Compound; Space group; Case; Theory; Enthalpy relative to the R3c structure [meV/atom]
bismuth scandate; R3m; at 5 GPa; DFT (r2SCAN); 46.54
rhombohedral perovskite AlBiO3; -; at 2.5 GPa, started as P1; DFT (PBE); 0.000